TASK gives O-vacancy defect near the interface of an amorphous Al2O3 film on amorphous SiO2 (at a depth of 2.1 Å in amorphous Al2O3 from interface 2, 3-fold coordinated by Al) (remark: one site in one model; includes a wider rearrangement of the stack; not converged with the cell's size; a lower structure may be missing; the same calculation in HSE06 missed its lab check) a transition level above valence band of amorphous Al2O3 (+2/0) of 2.29 eV.